With rev-vdW-DF2//r2SCAN+rVV10, we obtain for the reaction Sn-O-H* + Zr(NMe2)4 → Sn-O-Zr(NMe2)3* + HNMe2 (next cycle's ligand exchange; following O-H* + SnCl4 → O-SnCl3* + HCl and then O-SnCl3* + H2O → O-SnCl2(OH)* + HCl and then O-SnCl2(OH)* + H2O → O-SnCl(OH)2* + HCl and then O-SnCl(OH)2* + H2O → O-Sn(OH)3* + HCl; the grafted Sn is bonded to one O and one OH of the surface) on α-cristobalite SiO2(101) with 4.9 single silanols per nm² (1.63 nm² cell) (remark: not checked against measurements; the starting surface has a lower form) an E(pre-reaction complex) − E(surface) − E(gas-phase reactant) of -2.37 eV, an energy of reaction ΔEr (reactants and products both separated) of -1.83 eV, a pre-desorption reaction energy E_rxn (vs. separated reactants) of -3.02 eV and a desorption energy of the gas-phase product of 1.19 eV.